Simulation summary

## LiNdS2 in #6, gap: HSE06, wavelength: 589, thickness: 500
GGA-PBE results
remark: 4f levels left out
calculated Kane parameter Ep for the transition across the lowest direct bandgap: 0.01 eV

## Fe2BrF5 in #125
r²SCAN+U+rVV10 results
magnetization M: 0.0 μB/atom

## Co7O10 in #12
r²SCAN+rVV10 results
magnetization M: 0.4 μB/atom

## KV4O2F5 in #25
r²SCAN+U results
maximum local magnetic moment: 2.19 μ_B
saturation magnetic polarisation Js: 0.00 T
energy change from FM to the most stable non-FM ordering: -220 meV per magnetic atom

## Ba4Fe5O11 in #1
r²SCAN+U results
E_form: -2.2 eV per atom

## SnS4 in P-1
r²SCAN+rVV10 results
volume per atom: 25 Å^3/atom

## RbMn(OH)4 in #2
r²SCAN+rVV10 results
maximum local magnetic moment: 3.30 μ_B
saturation magnetic polarisation Js: 0.00 T
energy change from FM to the most stable non-FM ordering: -3.8 meV per magnetic atom

## Ba2PI in #166
r²SCAN+rVV10 results
ρ_calc: 4.50 g cm⁻³
E_hull (compound itself excluded from the hull): -84 meV/atom
E_coh per atom: 4.07 eV per atom
measured: density 4.48 g/cm³ (anti-α-NaFeO2 type)

## MnF3 in #146
r²SCAN+U results
calculated Eg (direct): 1.92 eV

## Na2Li4Si2O7 in C2
r2SCAN meta-GGA results
E_form: -2.5 eV per atom

## Ta2CN in #194
r2SCAN meta-GGA results
B0: 341 GPa

## Ca2Fe2O5 in P4mm
r²SCAN+U results
maximum local magnetic moment: 3.72 μ_B
saturation magnetic polarisation Js: 0.00 T
energy change from FM to the most stable non-FM ordering: -337.3 meV per magnetic atom
measured: Ca2Fe2O5 (Pnma): ordered moment 4.5 μB (for Fe, 4.2 K)

## Ba2FeAlO6 in #186
r²SCAN+U results
E_form: -2.6 eV per atom

## B2SeS in #166
r2SCAN meta-GGA results
volume per atom: 16 Å^3/atom

## BaPbFe2O5 in C2
r2SCAN meta-GGA results
energy of the lowest non-altermagnetic order relative to the lowest altermagnetic order: 2.8 meV per magnetic atom
average AM spin splitting: 0.050 eV
maximum altermagnetic splitting ΔE_max: 0.28 eV

## V2WO8 in #8
r2SCAN meta-GGA results
E_form: -2.4 eV per atom

## Pt3Te2Se4 in C2/m
r2SCAN meta-GGA results
E_form: -0.4 eV per atom

## Ag3TaS4 in #215, start: r²SCAN
G0W0@r²SCAN results
minimum over k of Ec(k) − Ev(k) in r2SCAN-based G0W0: 3.70 eV
difference between the direct and fundamental band gaps (G0W0 from r2SCAN): 0.82 eV

## TlNbO4 in P2/c
r²SCAN+rVV10 results
ρ_calc: 7.88 g cm⁻³
E_coh per atom: 5.51 eV per atom

## Rb2MgCrCl6 in Cmmm
r²SCAN+rVV10 results
remark: the magnetic order is undecided
maximum local magnetic moment: 3.43 μ_B
saturation magnetic polarisation Js: 0.19 T
absolute value of the spin polarization at EF: 100 %
energy change from FM to the most stable non-FM ordering: 2.4 meV per magnetic atom

## Si5As3H in #12
r²SCAN+rVV10 results
E_form: -0.1 eV per atom

## URuGe in #62
r2SCAN meta-GGA results
E_form: -0.5 eV per atom

## Be4SiN4 in #51
GGA-PBE results
volume per atom: 7 Å^3/atom

## BaLaZnRuO6 in #1
r2SCAN meta-GGA results
calculated Eg (direct): 1.43 eV